First-principles data

Zr2TaC3 (space group P-3m1, trigonal) | r²SCAN | bulk modulus B 265 GPa
Tl2TiO3 (space group Pnma, orthorhombic) | r²SCAN | bulk modulus B 26 GPa